DFT results

Crystal	Space group	Case	Theory	Remark	Work function [eV]	observed
cubic ZnAuPd2	Fm-3m, cubic	(110) slab, 11.0 Å film	HSE06	-	4.78	-
AsP	-	Si on the As site in a sheet, 1 in 24	PBEsol	-	5.03	-
monoclinic NbP2	C2/m, monoclinic	(010) slab, 6.5 Å film	HSE06	doubtful	4.69	-
SnCo3Ta2	-	(10-10) surface slab, about 13 Å thick (on the ordered crystal's own axes)	LDA	-	4.23	-
Ta	Im-3m	(001) surface, 4.9 Å film	HSEsol	-	3.76	work function 4.15 eV (single crystal, (001) face)
Ga4Ta2Sc	-	(101) surface slab, about 13 Å thick (on the ordered crystal's own axes)	LDA	-	4.64	-
orthorhombic Al5AuPtSr	Imm2, orthorhombic	(100) slab, 10.3 Å film	MS0	-	4.08	-
rhombohedral Mo3Ti2	R-3m, rhombohedral	(11-20) slab, 6.6 Å film	HSE06	-	4.71	-
tetragonal Cu2Pd3W	P4/mmm, tetragonal	(110) slab, 3.9 Å film	r2SCAN+SOC	-	4.81	-
tetragonal WRh2O6	P42/mnm, tetragonal	(001) slab, 13.5 Å film	BLYP	-	4.05	-
tetragonal Rh2FeTi3	P4/mmm, tetragonal	(110) slab, 8.2 Å film	HSE06	-	4.37	-
MnP-type PdSi	Pnma	(110) surface, 7.3 Å film	HSE06	-	4.70	-
In3Hf5	-	(110) surface slab, about 11 Å thick ({100} on the underlying cubic axes), with Mg for the outermost In	HSE06	-	3.81	-
Sc3Rh2	P-3m1	(0001) surface, 5.5 Å film	LDA	-	2.98	-
orthorhombic NiTaGe	Pnma, orthorhombic	(001) slab, 14.2 Å film	r²SCAN	-	4.33	-
monoclinic GaInSSe	P2/m, monoclinic	(100) slab, 18.9 Å film	LDA	-	4.73	-